PdNiSe2 [Pnnm]
functional: r2SCAN meta-GGA
ΔHf: -0.27 eV per atom

NiFe7 [Cmmm]
functional: DFT (PBEsol)
ΔHf: 0.01 eV per atom

B2Al4As5P [P3m1]
functional: r2SCAN+D3(BJ)
remark: doubtful: it includes the strain energy of another functional's geometry
ΔHf: -0.26 eV per atom

Al6Rh2Nb [Fmmm]
functional: DFT (PBEsol)
ΔHf: -0.53 eV per atom

ordered Zn0.375Hg0.625Se0.5Te0.5 [Cm], P1 ordering, 58% unlike pairs
functional: r2SCAN meta-GGA
ΔHf: -0.36 eV per atom

VNbK2S4 [P-6m2]
functional: RPA@r2SCAN
remark: doubtful: it includes the strain energy of another functional's geometry
ΔHf: -1.33 eV per atom

Mg3ZnSTeSe2 [Amm2]
functional: vdW-DF2
ΔHf: -1.17 eV per atom

Co4Hf3Ge4 [Immm]
functional: HSE06 hybrid DFT
ΔHf: -0.42 eV per atom